Calculated properties

gas-phase DI channel e⁻ + SF4Cl → 2e⁻ + SF4⁺ + Cl; r2SCAN-D4//ωB97X-D3(BJ) (remark: not checked against measurements); thermochemical threshold Eth(0 K): 12.03 eV
CHCCC + H⁻ channel of DEA to gaseous C4H2, parent molecule: butadiyne; ωB97M-V//ωB97X-D3(BJ) (remark: not checked against measurements); thermochemical threshold Eth(0 K): 4.76 eV
the gas-phase dissociative ionization e⁻ + Ir(allyl)(CO)2 → Ir(CO)2⁺ + allyl + 2 e⁻; r2SCAN-D4//ωB97X-D3(BJ) (remark: not checked against measurements; a ground state's spin is unsure); thermochemical threshold Eth(0 K): 11.92 eV
gas-phase dissociative ionization e⁻ + GeH2(NCMe) → GeH(NCMe) + H⁺ + 2 e⁻, NCMe: acetonitrile; CCSD(T)//ωB97X-D3(BJ) (remark: not checked against measurements); thermochemical threshold Eth(0 K): 16.55 eV
gas-phase dissociative electron attachment e⁻ + RhCp(PH3) → RhCp⁻ + PH3; PBE0-D3(BJ)//ωB97X-D3(BJ) (remark: not checked against measurements; a ground state's spin is unsure); thermochemical threshold Eth(0 K): 0.98 eV
gas-phase dissociative attachment (e + Ru(C6H6)(C4H6) → C6H6 + Ru(C4H6)⁻), ligand: butadiene; ωB97M-V//ωB97X-D3(BJ) (remark: not checked against measurements); thermochemical threshold Eth(0 K): 2.71 eV
gas-phase ion-pair formation e⁻ + MeSH → SMe⁺ + H⁻ + e⁻, parent molecule: methanethiol; ωB97M-V//ωB97X-D3(BJ) (remark: not checked against measurements); thermochemical threshold Eth(0 K): 12.09 eV
the gas-phase dissociative ionization e⁻ + SiH2(iPr) → SiH2 + iPr⁺ + 2 e⁻; CCSD(T)//ωB97X-D3(BJ) (remark: not checked against measurements); thermochemical threshold Eth(0 K): 9.85 eV
the gas-phase dissociative electron attachment e⁻ + B2Cl4 → BCl2BCl⁻ + Cl, parent molecule: diboron tetrachloride; CCSD(T)//ωB97X-D3(BJ) (remark: not checked against measurements; a ground state's spin is unsure); thermochemical threshold Eth(0 K): 3.16 eV
gas-phase dissociative ionization e⁻ + Mg(OH)(OiPr) → Mg(OH) + OiPr⁺ (rearranged) + 2 e⁻; ωB97M-V//ωB97X-D3(BJ) (remark: not checked against measurements); thermochemical threshold Eth(0 K): 9.69 eV
the gas-phase dissociative ionization e⁻ + CoHF2 → CoHF + F⁺ + 2 e⁻; r2SCAN-D4//ωB97X-D3(BJ) (remark: not checked against measurements); thermochemical threshold Eth(0 K): 21.73 eV
gas-phase dissociative ionization e⁻ + GaCl2(OiPr) → GaCl(OiPr)⁺ + Cl + 2 e⁻; B2GP-PLYP-D3(BJ)//ωB97X-D3(BJ) (remark: not checked against measurements); thermochemical threshold Eth(0 K): 11.60 eV
gas-phase dissociative ionization e⁻ + FeCp(OH) → Fe(OH)⁺ + Cp + 2 e⁻; B2GP-PLYP-D3(BJ)//ωB97X-D3(BJ) (remark: not checked against measurements); thermochemical threshold Eth(0 K): 11.20 eV
gas-phase dissociative ionization e⁻ + Sn(OH)(Me-amd) → Sn(Me-amd)⁺ + OH + 2 e⁻, Me-amd: N,N'-dimethylacetamidinato; ωB97M-V//ωB97X-D3(BJ) (remark: not checked against measurements); thermochemical threshold Eth(0 K): 9.55 eV
gas-phase dissociative attachment (e + Ir(PF3)4 → PF3 + Ir(PF3)3⁻); ωB97M-V//ωB97X-D3(BJ) (remark: not checked against measurements); thermochemical threshold Eth(0 K): -1.51 eV
the gas-phase dissociative ionization e⁻ + SiMe3(nBu) → SiMe2(nBu) + CH3⁺ + 2 e⁻; r2SCAN-D4//ωB97X-D3(BJ) (remark: not checked against measurements); thermochemical threshold Eth(0 K): 13.78 eV
gas-phase dissociative electron attachment e⁻ + SiCl3(dmp) → SiCl2(dmp) + Cl⁻, dmp: 3-dimethylaminopropyl; r2SCAN-D4//ωB97X-D3(BJ) (remark: not checked against measurements); thermochemical threshold Eth(0 K): 0.78 eV
gas-phase dissociative electron attachment e⁻ + SiH2(OiPr) → SiH(OiPr)⁻ + H; PBE0-D3(BJ)//ωB97X-D3(BJ) (remark: not checked against measurements); thermochemical threshold Eth(0 K): 1.88 eV
CH2CN⁻ + F dissociation channel of electron attachment to an isolated CH2FCN molecule, parent molecule: fluoroacetonitrile; ωB97M-V//ωB97X-D3(BJ) (remark: not checked against measurements); thermochemical threshold Eth(0 K): 2.66 eV
gas-phase dissociative electron attachment e⁻ + AcOtBu → tBu⁻ + OAc, parent molecule: tert-butyl acetate; PBE0-D3(BJ)//ωB97X-D3(BJ) (remark: not checked against measurements); thermochemical threshold Eth(0 K): 3.68 eV
the gas-phase dissociative ionization e⁻ + Hacac → acac⁺ (rearranged) + H + 2 e⁻, parent molecule: acetylacetone (enol), acac: the neutral radical of the acetylacetonato ligand; r2SCAN-D4//ωB97X-D3(BJ); thermochemical threshold Eth(0 K): 12.39 eV
gas-phase DI channel e⁻ + IrCl3(NH2) → 2e⁻ + IrCl2(NH2)⁺ + Cl; CCSD(T)//ωB97X-D3(BJ) (remark: not checked against measurements); thermochemical threshold Eth(0 K): 10.94 eV
the gas-phase dissociative ionization e⁻ + As(tBu)Cl2 → AsCl2⁺ + tBu + 2 e⁻; CCSD(T)//ωB97X-D3(BJ) (remark: not checked against measurements); thermochemical threshold Eth(0 K): 11.17 eV
gas-phase dissociative attachment (e + Ni(CO)2(OH2) → CO + Ni(CO)(OH2)⁻); r2SCAN-D4//ωB97X-D3(BJ) (remark: not checked against measurements); thermochemical threshold Eth(0 K): 1.22 eV
gas-phase dissociative electron attachment e⁻ + SnMe3(NMe2) → SnMe2(NMe2) + CH3⁻; r2SCAN-D4//ωB97X-D3(BJ) (remark: not checked against measurements); thermochemical threshold Eth(0 K): 2.58 eV
reaction Al(SiH3)3(g) + e⁻ → Al(SiH3)2⁺(g) + SiH3⁻(g) + e⁻; PBE0-D3(BJ)//ωB97X-D3(BJ) (remark: not checked against measurements); thermochemical threshold Eth(0 K): 7.90 eV
gas-phase dissociative ionization e⁻ + SiMe2(iPr) → SiMe(iPr)⁺ + CH3 + 2 e⁻; CCSD(T)//ωB97X-D3(BJ) (remark: not checked against measurements); thermochemical threshold Eth(0 K): 10.29 eV
gas-phase dissociative ionization e⁻ + GaCl2(NHtBu) → GaCl2⁺ + NHtBu + 2 e⁻; r2SCAN-D4//ωB97X-D3(BJ) (remark: not checked against measurements); thermochemical threshold Eth(0 K): 11.48 eV
gas-phase ion-pair formation e⁻ + ZnEt → Zn⁺ + C2H5⁻ + e⁻; PBE0-D3(BJ)//ωB97X-D3(BJ) (remark: not checked against measurements); thermochemical threshold Eth(0 K): 10.16 eV
gas-phase dissociative electron attachment e⁻ + InMe2(SH) → InMe(SH) + CH3⁻; CCSD(T)//ωB97X-D3(BJ) (remark: not checked against measurements); thermochemical threshold Eth(0 K): 2.63 eV
ion-pair channel e⁻ + Si2H5(NiPr2)(g) → NiPr2⁺(g, rearranged) + Si2H5⁻(g) + e⁻, parent molecule: (diisopropylamino)disilane; CCSD(T)//ωB97X-D3(BJ) (remark: not checked against measurements); thermochemical threshold Eth(0 K): 6.96 eV
gas-phase dissociative electron attachment e⁻ + BMeEt → BMe + C2H5⁻; B2GP-PLYP-D3(BJ)//ωB97X-D3(BJ) (remark: not checked against measurements); thermochemical threshold Eth(0 K): 3.43 eV